DFT results

Nb5N2 (space group C2221); r2SCAN; density 8.16 g/cm³; energy above competing phases 42 meV/atom; cohesive energy 6.82 eV/atom; states at Fermi level 0.57 per eV per atom